r2SCAN and HSE06 predicts that CoSrOSe [P6$_{3}$mc] has a largest shear thickness coupling k2 of 1.4 %, a largest clamped film e31f of 0.17 C/m² and a largest harvesting figure of 0.35 GPa.
r2SCAN+U gives MoVSc$_{2}$O$_{6}$ [R3] a mean on site force constant (Sc) of 237 N/m, a mean on site force constant (V) of 296 N/m, a mean on site force constant (Mo) of 362 N/m and a mean on site force constant (O) of 193 N/m.
r2SCAN meta-GGA gives La3CuSiSe7 [P63] a powder d of 5.23 pm/V, a largest d with pump and harmonic polarised alike of 6.09 pm/V and a Miller ratio of 0.018 pm/V.
r2SCAN meta-GGA predicts that IrGd$_{2}$O$_{6}$ [P2$_{1}$2$_{1}$2$_{1}$] (at a temperature of 300 K) has a lattice thermal conductivity within one 100 nm grain (a) of 2.4 W/(m K), a lattice thermal conductivity within one 100 nm grain (b) of 2.4 W/(m K) and a lattice thermal conductivity within one 100 nm grain (c) of 2.1 W/(m K).